crystal & space group & system & theory & remark & result \\
\hline
α-cristobalite SiO2(101) with 4.9 single silanols per nm² & - & N atom (in C6H19AlN3; bonded to 2 C and Al; accepting an H bond from O) of reacted Al(NMe2)3 (turned into C6H19AlN3 (with H from the slab, on O)), coverage 0.61 per nm² & r²SCAN on r²SCAN+rVV10 geometries & other products may be lower & atoms-in-molecules (AIM) charge on N in the ground state -1.46 e; final-state Bader charge of N, including the core-hole charge -1.28 e; screening electrons gained by the adsorbate with the core hole (Bader count, which overstates charge transfer) 0.13 \\
gaseous (tert-butylimido)tris(ethylmethylamido)tantalum (Ta(NtBu)(NEtMe)3) & - & N atom (bonded to 2 C and Ta; one of 3 alike), gas phase, single molecule & r²SCAN on r²SCAN+rVV10 geometries & - & atoms-in-molecules (AIM) charge on N in the ground state -1.29 e; final-state Bader charge of N, including the core-hole charge -1.19 e; range of initial-state N 1s core-level shifts among like atoms (max − min) 0.28 eV \\
bare Si(100), with buckled dimers (p(2×2)) & - & N atom (bonded to 2 C and Al, and to Si of the surface; one of 2 alike) of intact adsorbed Al(NMe2)3, coverage 0.85 per nm² & r²SCAN on r²SCAN+rVV10 geometries & - & atoms-in-molecules (AIM) charge on N in the ground state -1.58 e; final-state Bader charge of N, including the core-hole charge -1.38 e; screening electrons gained by the adsorbate with the core hole (Bader count, which overstates charge transfer) 0.25 \\
β-Si$_3$N$_4$(0001) termination carrying 6.0 NH$_2$ + 6.0 NH per nm² & - & surface N atom (bonded to 2 H and Si, and to Hf of the adsorbate; 0.1 Å above the adsorbate-free surface's top heavy atom) beside the adsorbed product of the step Hf-N-H* + AlMe3 → Hf-N-AlMe2* + CH4 (earlier: HfCl4 binds at N-H and loses Cl as HCl, then NH3 replaces the grafted group's Cl with NH2, releasing HCl (three times)), coverage 0.67 × 10¹⁴ cm⁻² & r²SCAN on r²SCAN+rVV10 geometries & the product may have lower forms & atoms-in-molecules (AIM) charge on N in the ground state -1.58 e; final-state Bader charge of N, including the core-hole charge -1.43 e \\
Si$_2$N$_2$O & Cmc2$_1$, orthorhombic & vacancy–hydrogen complex ($\mathrm{Va_{Si}}$–$\mathrm{H_{i}}$), charge state -3 & r²SCAN & - & net Bader charge of one nitrogen atom located 3.5 Å from the centre of the defect -2.31 e \\
bare NiAl(110) & - & N atom (bonded to 2 C and Si) of intact adsorbed SiH2(NMe2)2, coverage 1.08 per nm² & r²SCAN on r²SCAN+rVV10 geometries & the hole is probably overscreened in this small cell & final-state Bader charge of N, including the core-hole charge -1.34 e; screening electrons gained by the adsorbate with the core hole (Bader count, which overstates charge transfer) 0.65 \\
bare, unpassivated (110) RuAl & - & N atom (bonded to C and N, and to Ru of the surface) of intact adsorbed benzotriazole, coverage 1.00 × 10¹⁴ cm⁻² & r²SCAN on r²SCAN+rVV10 geometries & - & atoms-in-molecules (AIM) charge on N in the ground state -0.78 e; final-state Bader charge of N, including the core-hole charge -0.87 e; screening electrons gained by the adsorbate with the core hole (Bader count, which overstates charge transfer) 0.87 \\
monoclinic ZrO$_2$ & P2$_1$/c, monoclinic & nitrogen–silicon complex ($\mathrm{N_{O}}$–$\mathrm{Si_{Zr}}$), charge +3, on the O site with 3 Zr at 2.05 to 2.16 Å, atom: N with 2 O at 1.41 to 1.45 Å, 1 Si at 1.82 Å and 1 Zr at 2.57 Å, part of the defect & r²SCAN & - & QTAIM atomic charge of N in the ground state -0.37 e \\
hydroxylated (-111) surface of monoclinic HfO$_2$ with 2.3 terminal and 2.3 bridging OH groups per nm² & - & N atom (in C8H25N4Sn; bonded to H, 2 C and Sn; donating an H bond to O) of reacted Sn(NMe2)4 (turned into C8H25N4Sn (with H from the slab, on Hf and O)), coverage 0.76 × 10¹⁴ cm⁻² & r²SCAN on r²SCAN+rVV10 geometries & other products may be lower & atoms-in-molecules (AIM) charge on N in the ground state -1.19 e; final-state Bader charge of N, including the core-hole charge -1.20 e; screening electrons gained by the adsorbate with the core hole (Bader count, which overstates charge transfer) 0.17 \\
h-BN & - & boron on the nitrogen site, at the measured lattice, charge -2, atom: N with 3 B at 1.42 to 1.55 Å, 2.8 Å from the defect & r²SCAN & - & QTAIM atomic charge of N in the ground state -2.20 e; Bader charge difference Δq of N (defective minus pristine crystal) 0.02 e \\
bare, unpassivated (10-10) AlN & - & surface N atom (bonded to 3 Al, and to Zr of the adsorbate; level with the adsorbate-free surface's top heavy atom; one of 2 alike) beside intact adsorbed ZrCl4, coverage 1.08 × 10¹⁴ cm⁻² & r²SCAN on r²SCAN+rVV10 geometries & - & atoms-in-molecules (AIM) charge on N in the ground state -2.11 e; final-state Bader charge of N, including the core-hole charge -1.65 e \\
pristine copper (111) substrate & - & N atom (bonded to 2 O) of intact adsorbed NO2, coverage 1.14 × 10¹⁴ cm⁻² & r²SCAN on r²SCAN+rVV10 geometries & - & atoms-in-molecules (AIM) charge on N in the ground state 0.64 e; final-state Bader charge of N, including the core-hole charge 0.07 e; screening electrons gained by the adsorbate with the core hole (Bader count, which overstates charge transfer) 1.03 \\
pristine molybdenum (110) substrate & - & N atom (in C4H12N2Sn; bonded to 2 C and Sn) of reacted Sn(NMe2)4 (split into C4H12N2Sn (on Mo) and 2 × C2H6N (on Mo)), coverage 0.89 × 10¹⁴ cm⁻² & r²SCAN on r²SCAN+rVV10 geometries & other products may be lower; the hole is probably overscreened in this small cell; a charge-transfer final state, so the main line may lie higher & final-state Bader charge of N, including the core-hole charge -1.18 e; screening electrons gained by the adsorbate with the core hole (Bader count, which overstates charge transfer) 0.81 \\
gaseous di-sec-butylamine (HNsBu2) & - & N atom (bonded to H and 2 C), gas phase, single molecule & r²SCAN on r²SCAN+rVV10 geometries & - & atoms-in-molecules (AIM) charge on N in the ground state -1.13 e; final-state Bader charge of N, including the core-hole charge -1.17 e \\
TiN(111) with a full NH adlayer extending the nitrogen sublattice & - & surface N atom (bonded to H and 3 Ti, and to Ti of the adsorbate; 0.1 Å above the adsorbate-free surface's top heavy atom; one of 2 alike) beside the adsorbed product of the step N-H* + TiCl4 → N-TiCl3* + HCl, coverage 1.08 × 10¹⁴ cm⁻² & r²SCAN on r²SCAN+rVV10 geometries & an idealized termination; the product may have lower forms & atoms-in-molecules (AIM) charge on N in the ground state -1.57 e; final-state Bader charge of N, including the core-hole charge -1.42 e \\
pristine ruthenium (0001) substrate & - & N atom (in C8H20N2Si; bonded to 2 C and Si) of reacted SiH2(NEt2)2 (split into C8H20N2Si (on Ru) and 2 × H (on Ru)), coverage 0.63 × 10¹⁴ cm⁻² & r²SCAN on r²SCAN+rVV10 geometries & other products may be lower & atoms-in-molecules (AIM) charge on N in the ground state -1.54 e; final-state Bader charge of N, including the core-hole charge -1.34 e; screening electrons gained by the adsorbate with the core hole (Bader count, which overstates charge transfer) 0.67 \\
excess nitrogen atom in a-Ta$_{36}$Si$_{14}$N$_{50}$ & - & in one cell, at the highest saddle of the easiest endless path, with nearby atoms Si 2.03, Ta 2.09, Ta 2.09, Si 2.19, Si 2.20, Ta 2.51 Å away & r²SCAN & a learned potential made the glass & AIM charge of N -1.75 e; approximate partial atomic volume of nitrogen 5.3 Å³; maximum host-atom displacement d$_{max}$ (found for tantalum) 0.24 Å \\
bare amorphous InGaZnO4 & - & N atom (bonded to 2 C and Hf) of intact adsorbed HfCp(NMe2)3, coverage 0.86 per nm² & r²SCAN on r²SCAN+rVV10 geometries & one small patch, and a learned potential made the glass & atoms-in-molecules (AIM) charge on N in the ground state -1.26 e; final-state Bader charge of N, including the core-hole charge -1.20 e; screening electrons gained by the adsorbate with the core hole (Bader count, which overstates charge transfer) 0.17 \\
gaseous imidazole & - & N atom (bonded to 2 C), gas phase, single molecule & r²SCAN on r²SCAN+rVV10 geometries & - & atoms-in-molecules (AIM) charge on N in the ground state -1.24 e; final-state Bader charge of N, including the core-hole charge -1.10 e \\
p(2×2)-O/Ir(111) (0.25 ML, fcc hollow) & - & N atom (bonded to 2 C and Ti; one of 2 alike) of intact adsorbed Ti(NMe2)4, coverage 0.98 × 10¹⁴ cm⁻² & r²SCAN on r²SCAN+rVV10 geometries & partly dissociated, with a bond stretched by over 18% & atoms-in-molecules (AIM) charge on N in the ground state -1.23 e; final-state Bader charge of N, including the core-hole charge -1.18 e; screening electrons gained by the adsorbate with the core hole (Bader count, which overstates charge transfer) 0.66; range of initial-state N 1s core-level shifts among like atoms (max − min) 0.13 eV \\
clean Si-Co-Si trilayer-terminated CoSi$_2$(111) & - & N atom (in C4H12NSi; bonded to 2 C and Si, and to Si of the surface) of reacted SiH3(NEt2) (split into C4H12NSi (on Co and Si) and H (on Co and Si)), coverage 0.91 × 10¹⁴ cm⁻² & r²SCAN on r²SCAN+rVV10 geometries & other products may be lower & atoms-in-molecules (AIM) charge on N in the ground state -1.60 e; final-state Bader charge of N, including the core-hole charge -1.38 e; screening electrons gained by the adsorbate with the core hole (Bader count, which overstates charge transfer) 0.53 \\
excess nitrogen atom in a-Ti$_{42}$Si$_8$N$_{50}$ & - & in one cell, at the highest saddle of the easiest endless path, with nearby atoms Ti 1.94, Si 2.01, Ti 2.06 Å away & r²SCAN & a learned potential made the glass & AIM charge of N -1.62 e; approximate partial atomic volume of nitrogen 3.9 Å³; maximum host-atom displacement d$_{max}$ (found for titanium) 0.34 Å \\
wurtzite GaN & P63mc & Na on Ga's site, charge -2, atom: N with 3 Ga at 1.86 to 1.87 Å and 1 Na at 2.20 Å, 2.2 Å from the defect & r²SCAN & - & QTAIM atomic charge of N in the ground state -1.65 e; Bader charge difference Δq of N (defective minus pristine crystal) -0.04 e \\
bare Co(0001) & - & N atom (in N2; bonded to N) of reacted N2O (split into N2 (on Co) and O (on Co)), coverage 1.19 per nm² & r²SCAN on r²SCAN+rVV10 geometries & other products may be lower & atoms-in-molecules (AIM) charge on N in the ground state 0.32 e; final-state Bader charge of N, including the core-hole charge -0.64 e; m$_{spin}$ at the N site (ground state) -0.08 μ_B; on-site spin magnetic moment μ$_s$ of N (XPS final state, with core hole) -0.23 μ_B; screening electrons gained by the adsorbate with the core hole (Bader count, which overstates charge transfer) 1.00 \\